Simulation summary

* strontium cadmium hydride SrCd2H6 in C2/m: HSE06 energy of formation -0.01 eV per atom